First-principles data

We ran optB88-vdW//rev-vdW-DF2 on the reaction Si3H8* → SiH3SiH2* + SiH3* on Si-terminated NbSi2(10-12) precovered with 5.2 I per nm² (1.53 nm² cell) (remark: the same calculation in rev-vdW-DF2 missed its lab check on clean surfaces' barriers; DFT didn't follow the whole path) and found that its transition-state level on the energy profile, with the gas-phase reactant as zero is 0.36 eV.
When CH<sub>3</sub>NCHCCH<sub>2</sub> adsorbed on Al/Cu-terminated θ-CuAl<sub>2</sub>(101) is calculated with RPBE//rev-vdW-DF2 (remark: the same calculation in rev-vdW-DF2 missed its lab check), the ΔE<sub>f</sub> (vs. CH<sub>4</sub>(g), NH<sub>3</sub>(g), H<sub>2</sub>(g)) is 5.43 eV.
When gaseous Ni(HCOO)(acac) (acac: acetylacetonate) is calculated with ωB97M-V//ωB97X-D3(BJ) (remark: the singlet is spin-contaminated, so the true gap may be twice this; a ground state's spin is unsure), the singlet–triplet gap (E<sub>S</sub> − E<sub>T</sub>) is 4.4 kJ mol⁻¹.
When the band of the bend of OH bonded to Si (one mode per cell) at the reacting site after the step O-H* + O-SiMe2(NMe2)* → (O)2SiMe2* + HNMe2 (earlier: SiMe2(NMe2)2 binds at O-H and loses NMe2 as HNMe2) on amorphous SiO<sub>2</sub> surface with 4.1 OH groups per nm² (A<sub>cell</sub> = 1.5 nm²) is calculated with PBEsol (remark: not checked against measurements; one small patch, and a learned potential made the glass; the product may have lower forms), the IR intensity per cell with the field normal to the surface is 63 km/mol.
We ran PBEsol on r2SCAN+rVV10 geometries on the W/o-Hf<sub>0.5</sub>Zr<sub>0.5</sub>O<sub>2</sub>/W stack in short circuit ((001)-oriented Pca2_1 film, (110)-oriented metal) (8 cation planes thick, ordered alloy, bcc W strained to fit the film, abrupt single-domain model, polarization counted from cubic fluorite, with 1/2 O added and 1/2 H added for each outermost cation at its top interface, at the bottom electrode) (remark: the same calculation in r2SCAN+rVV10 missed its lab check; includes any change in the interface's bonding) and found that its electron barrier change ΔΦ<sub>n</sub> upon polarization switching (away from the electrode minus toward it) is -0.45 eV.
When a single Co adatom on the Mo(110) surface whose outermost layer is one-quarter Pd is calculated with r2SCAN+rVV10 (remark: functionals disagree on its spin; the added element's arrangement is assumed), the distance to the closest Mo atom at the transition state for the easiest surface hop is 2.36 Å, the vertical distance above the clean surface's outermost atom at the saddle of the minimum-barrier hop is 1.80 Å, the net Bader charge at the saddle point of the lowest-energy hopping path is 0.04 e and the adatom spin moment magnitude (Hirshfeld) at the lowest-barrier hopping saddle point is 2.26 μ_B.
When gaseous GaMeBr2 (name: dibromo(methyl)gallium) is calculated with binary-encounter-Bethe (BEB) theory on G0W0 levels//ωB97X-D3(BJ) (remark: not checked against measurements), the total ionization cross section at an incident electron energy of 100 eV is 13.7 Å², the total ionization cross section at an incident electron energy of 200 eV is 10.6 Å², the total ionization cross section at an incident electron energy of 500 eV is 6.29 Å² and the total ionization cross section at an incident electron energy of 1000 eV is 3.87 Å².
When a surface Zn atom (bonded to H and 3 O; 1.0 Å below the adsorbate-free surface's top heavy atom) beside reacted SiH4 (split into SiH3 (on O) and H (on Zn)) on (0001) face of wurtzite-structure ZnO after hydroxylation, carrying 5.6 OH bridges per nm² (areal coverage of 0.92 per square nanometer) is calculated with r2SCAN ΔSCF on r2SCAN+rVV10 geometries (remark: its lab check passed, but had no case like this; the slab has an unscreened polarization field; the slab's own field lowers the top's lines by roughly 0.2 eV against the substrate's; its calibration, in a metal, may not carry over; other products may be lower), the Zn 2p3/2 BE (vs. E<sub>vac</sub> of the adsorbate-free surface, one-point calibration to experiment) is 1024.00 eV.
We ran RPBE//rev-vdW-DF2 on Ti(C<sub>6</sub>H<sub>6</sub>)<sub>2</sub>* → Ti(C<sub>6</sub>H<sub>6</sub>)* + C<sub>6</sub>H<sub>6</sub>* on C54-TiSi<sub>2</sub>(111) (Si-terminated) with 3.9 N(CH<sub>3</sub>)<sub>2</sub>/nm² preadsorbed (lateral cell area: 1.82 nm²) (remark: the barrier may be too high, as the path starts above the reactants' lowest state; the layer rearranges into a higher form than its reference, and a lower one may exist; the search may have missed a lower arrangement of the layer; DFT didn't follow the whole path) and found that its transition-state level on the energy profile, with the gas-phase reactant as zero is 3.93 eV.
When substitutional Al on an Ni site at the coincidence interface between Pnma NiSi(010) and bilayer graphene (substitution at the most compressed Ni site, coverage one solute per 1.13 nm², 4:21 surface-cell coincidence, twist 12.6°, graphene strained 2.4%/1%) is calculated with r2SCAN+rVV10 (remark: not checked against measurements; an idealized interface, with no sites tried inside the graphene), the solute binding energy relative to a substitutional site in bulk NiSi, negative if bound is -0.73 eV.
We ran DD-PBE0 on HSE06 geometries on Rh on Hf's site in monoclinic HfO2 (P21/c) (charge 0, spin 1/2, about C1 symmetry) and found that its total hafnium spin population is 0.01 electrons, its total oxygen spin population is 0.25 electrons and its total rhodium spin population is 0.74 electrons.
When O interstitial in amorphous In-Ga-Zn-O (In:Ga:Zn = 3:1:2) (at a site where it rests at charge 0 as a peroxide ion, with O bonded to Ga at 1.86 Å, In at 2.27 Å, and O bonded to Zn at 2.02 Å, In at 2.32 Å, Fermi level at the conduction band minimum, against ½O2) is calculated with r²SCAN (remark: a learned potential made the glass; not checked against measurements, and a related check on crystals missed; a single hole may be bound too weakly; one site in one model), the defect formation energy, q = -1 is 0.29 eV.
We ran HSE06 on r2SCAN+rVV10 geometries on B/Y co-substituted wurtzite AlN with cation-site fractions of 8.33% B and 8.33% Y (no applied stress, one quasirandom Al<sub>40</sub>B<sub>4</sub>Y<sub>4</sub>N<sub>48</sub> supercell, lowest-energy route found for polarity inversion of 48 f.u., path unconstrained) (remark: not checked against measurements) and found that its polarisation switching barrier is 68.5 meV per formula unit.
When the gas-phase protolysis RhCl(CO)2 + CH3C(O)OH → Rh(CH3C(O)O)(CO)2 + HCl is calculated with transition-state theory with Eckart tunneling on ωB97M-V//ωB97X-D3(BJ) (remark: this method missed its lab check on rates; overstated, as the saddle lies below the reactants), the log10 of the bimolecular rate constant in cm³/(molecule·s) at 100 °C (high-pressure limit) is -12.1, the log10 of the bimolecular rate constant in cm³/(molecule·s) at 200 °C (high-pressure limit) is -12.8, the log10 of the bimolecular rate constant in cm³/(molecule·s) at 300 °C (high-pressure limit) is -13.2 and the log10 of the bimolecular rate constant in cm³/(molecule·s) at 400 °C (high-pressure limit) is -13.4.
We ran r2SCAN-D4/SMD//B3LYP-D4 on the Si-O bond-breaking step in wet etching of SiO<sub>2</sub> (modeled by the Si(OH)<sub>2</sub>F-OSiH<sub>3</sub> cluster) by liquid water (4 additional explicit water molecules, pure water, associative pathway, not the lowest one found) (remark: this method missed its lab check) and found that its effective activation Gibbs energy at 25 °C (maximum rise above the lowest preceding minimum, reactants included) is 54.1 kJ mol⁻¹.
When a C atom (bonded to 3 H and C; one of 4 alike) of intact adsorbed Hf(NEtMe)4 on bare MgO(100) (coverage 0.71 per nm²) is calculated with r2SCAN+rVV10, the internuclear distance of the carbon-hydrogen bond is 1.09 Å, the interatomic distance between bonded C atoms is 1.53 Å and the z − z(top heavy atom of the adsorbate-free surface) is 3.2 Å.
When an O atom (bonded to 1 Ga and 3 Zn; 3.58 Å from the defect) at interstitial H (charge -1; as H on metal; nearest metals Zn at 1.7 Å, In at 1.9 Å, In at 2.7 Å, In at 3.3 Å and Ga at 3.3 Å) in amorphous In-Ga-Zn-O (In:Ga:Zn = 5:1:3) is calculated with LAK on r2SCAN geometries (remark: such values missed their lab check; a learned potential made the glass; usually not the lowest form at this charge; the sign means little, as η is near 1), the ¹⁷O quadrupole coupling constant (C_Q) is 2.70 MHz.
When substitutional tin (Sn<sub>Co</sub>) in fcc Co is calculated with RPBE, the local magnetic moment on the solute atom is -0.1 μ_B and the change in total magnetic moment due to the defect is -3.6 μ_B.
When the reaction cyclo[CH2CH2CH2CHCHCH]* → chd* + H* on Ir(100) (chd: 1,3-cyclohexadiene) is calculated with harmonic transition-state theory on rev-vdW-DF2 (remark: this method missed its lab check on barriers), the log10(k<sub>f</sub>/s⁻¹) at 200 °C is 10.0, the log10(k<sub>f</sub>/s⁻¹) at 300 °C is 10.6, the log10(k<sub>f</sub>/s⁻¹) at 400 °C is 11.1 and the log10 of the reverse reaction rate per site in s⁻¹ at unit coverages and 300 °C is 4.5.
When Ta- and N-doped o-Hf<sub>0.5</sub>Zr<sub>0.5</sub>O<sub>2</sub> (Pca2₁), Ta on 12.5% of cation sites and N on 6.25% of anion sites (at zero stress, one Hf<sub>14</sub>Zr<sub>14</sub>Ta<sub>4</sub>O<sub>60</sub>N<sub>4</sub> SQS realization, spatially uniform switching, roles of polar and spacer layers exchanged) is calculated with r²SCAN (remark: the same calculation in r2SCAN+rVV10 missed its lab check; another path to the same state is lower; real films switch at far lower fields), the E<sub>c</sub>,int from the path's maximum slope, forward direction is 14.0 MV/cm and the E<sub>c</sub> (intrinsic, max. path slope, backward) is 9.6 MV/cm.
When an O atom (of a hydroxyl; neighbours Ga at 1.92 Å (which has 5 O), Ga at 2.17 Å (5 O); H at 0.970 Å; 0.97 Å from the defect) at interstitial H (charge -1; as a hydroxyl; nearest metals Ga at 2.3 Å, Ga at 2.3 Å, Zn at 3.0 Å, Ga at 3.0 Å and Ga at 3.1 Å) in amorphous ternary oxide containing gallium and zinc in a mole ratio of 5 to 1 is calculated with r²SCAN (remark: not checked against measurements; a learned potential made the glass; the structure isn't a minimum in HSE06; metals trap two of the electrons; without the cell's charged background, about 0.2 eV higher per unit of positive charge; with the core hole its sign may differ), the initial-state contribution to the O 1s binding energy shift from the average over O atoms in the defect-free film is -0.64 eV and the initial-state O 1s core-level binding energy shift relative to the same atom in the defect-free structure is -0.20 eV.
When rocksalt-structured AlN with 25% of its cation sites taken by Be and 25% by Sn (cell and ions relaxed to zero stress, single Al<sub>24</sub>Be<sub>12</sub>Sn<sub>12</sub>N<sub>48</sub> SQS cell) is calculated with r²SCAN (remark: not checked against measurements), the lattice parameter a is 4.224 Å.
When substitutional calcium on the germanium site (Ca<sub>Ge</sub>) in rutile GeO<sub>2</sub> is calculated with DD-RSH-CAM (remark: the host's gap may be too wide), the (−/0) acceptor level above the valence band is 1.70 eV, the (−/0) acceptor level below the conduction band is 3.49 eV, the (2−/−) double acceptor level above the valence band is 2.07 eV and the (2−/−) double acceptor level below the conduction band is 3.13 eV.
When the gas-phase SiH<sub>3</sub>OCH<sub>3</sub>···AlH<sub>3</sub> adduct formed prior to ligand exchange to SiH<sub>4</sub> and AlH<sub>2</sub>(CH<sub>3</sub>O) (spin-zero state) is calculated with ωB97X-D3(BJ), the ΔS(298 K, 1 bar) relative to separated reactants is -138.2 J/(mol K) and the Hirshfeld fragment charge (first reactant) is 0.25 e.
We ran rev-vdW-DF2 on r2SCAN+rVV10 geometries on single Se atom on free-standing graphene, divacancy with 4 rim C → N substitutions (at its landing site) (remark: the spin state depends on the k-mesh) and found that its total magnetic moment μ<sub>tot</sub> (spin contribution) is 0.67 μ_B.
When interstitial molybdenum (Mo<sub>i</sub>) in sapphire (Al<sub>2</sub>O<sub>3</sub>) (net spin moment: 3 μB for charge +3, 2 μB for charge +2) is calculated with HISS (remark: the same atoms are lower as another defect; this method missed its lab check), the (2+/3+) triple donor level above the valence band is 3.58 eV and the (2+/3+) triple donor level below the conduction band is 5.87 eV.
When substitutional gadolinium on the yttrium site (Gd<sub>Y</sub>) in YAG (Y<sub>3</sub>Al<sub>5</sub>O<sub>12</sub>) (Ia-3d, No. 230) is calculated with DD-RSH-CAM (remark: this charge state isn't settled), the minimum Gd–O interatomic distance in charge state +2 is 2.31 Å, the displacement of Gd from the lattice site in charge state +2 is 0.23 Å, the minimum Gd–O interatomic distance in charge state -1 is 2.34 Å and the displacement of Gd from the lattice site in charge state -1 is 0.10 Å.
We ran HSE06 on r2SCAN geometries on an O atom (bonded to 1 In and 2 Ga; 3.07 Å from the defect) at an O vacancy holding one H (charge -1; as H on metal; the missing O was bonded to 1 In and 2 Ga; nearest metals In at 1.9 Å, Ga at 2.0 Å, Ga at 2.8 Å, Ga at 3.5 Å and Ga at 3.6 Å) in amorphous ternary oxide containing indium and gallium in a mole ratio of 1 to 5 (remark: such values missed their lab check; a learned potential made the glass; it may ionize in a larger cell; metals trap two of the electrons, and in HSE06 such forms are almost never as stable as charge +1) and found that its ¹⁷O quadrupole coupling constant (C_Q) is 5.13 MHz.
We ran PBEsol ΔSCF on HSE06 geometries on an O atom (bonded to 2 Si at 1.59 Å with an angle of 164°; 5.7 Å from the defect's centre; 5.9 Å into the amorphous SiO2 from the other interface) at interstitial H (charge +1; 4.8 Å into the amorphous SiO2 from the interface) in a stack of Si(001)–SiO<sub>2</sub> interface subjected to a biaxial compression of 1.5% (remark: atoms' shifts narrowly missed their lab check; one small model of the interface) and found that its O 1s core-electron binding energy shift (ΔCEBE), zeroed at the interior average of the amorphous SiO<sub>2</sub> film without the defect is 0.45 eV, its initial-state (IS) core-level shift ΔE<sub>IS</sub> of O 1s, with the mean binding energy inside the defect-free amorphous SiO<sub>2</sub> taken as zero is 0.37 eV and its O 1s final-state shift, referenced to the mean peak position in the interior of the pristine amorphous SiO<sub>2</sub> is 0.08 eV.
We ran binary-encounter-Bethe (BEB) theory on G0W0 levels//ωB97X-D3(BJ) on gaseous GaMe3(NHMe2) (name: (dimethylamine)trimethylgallium) (remark: not checked against measurements) and found that its total ionization cross section at an incident electron energy of 70 eV is 22.1 Å², its total ionization cross section at an incident electron energy of 100 eV is 21.5 Å², its total ionization cross section at an incident electron energy of 200 eV is 17.2 Å², its total ionization cross section at an incident electron energy of 500 eV is 10.3 Å² and its total ionization cross section at an incident electron energy of 1000 eV is 6.34 Å².
We ran ωB97M-V/SMD//B3LYP-D4 on the aqueous cleavage of the Si-O bond of Si(OSiH3)3-OSiH3 (a cluster model of SiO2) by HO2⁻ (keeping its O-O bond) (3 further explicit waters, etchant at 1 mol/L, associative path) (remark: this method missed its lab check) and found that its G<sub>rel</sub> of the reactant complex (RC) at 25 °C, with the infinitely separated reactants set to zero is 28.5 kJ mol⁻¹, its Gibbs free energy of the first transition state (Si-O bond formation) relative to the separated reactants at 25 °C is 38.8 kJ mol⁻¹, its G<sub>rel</sub> of the intermediate (adduct, 25 °C, separated reactants as reference) is 4.2 kJ mol⁻¹, its Gibbs energy of the Si–O cleavage/H-transfer transition state TS2 at 25 °C relative to the reactants at infinite separation is 56.5 kJ mol⁻¹ and its G<sub>rel</sub> of the product complex (25 °C, reference: infinitely separated reactants) is 22.3 kJ mol⁻¹.
We ran r²SCAN on Ga<sub>2</sub>O<sub>3</sub> (R-3c, No. 167) (α-Al2O3 structure type, tensile axis ∥ [0001], other σ<sub>ij</sub> = 0) and found that its transverse strain ε<sub>⊥</sub> orthogonal to [2-1-10] and the load under an applied tensile strain of 1% is -0.2 %, its transverse strain ε<sub>⊥</sub> orthogonal to [2-1-10] and the load under an applied tensile strain of 2.5% is -0.6 %, its transverse strain ε<sub>⊥</sub> orthogonal to [2-1-10] and the load under an applied tensile strain of 5% is -1.1 %, its transverse strain ε<sub>⊥</sub> orthogonal to [2-1-10] and the load under an applied tensile strain of 7.5% is -1.5 % and its transverse strain ε<sub>⊥</sub> orthogonal to [2-1-10] and the load under an applied tensile strain of 10% is -1.9 %.